Computed values

germanium nitride, (0001) thin film, about 8 Å thick, with Sb for the outermost N by RPBE → electron affinity 4.07 eV
PtSnMoSe6 (platinum tin molybdenum selenide) (R3), two-dimensional structure, 2 layers by LDA (remark: doubtful: the cells may differ in a second way, such as a distortion that only some of them made, so their differences needn't come from the stated change) → mean electron effective mass 0.81 electron masses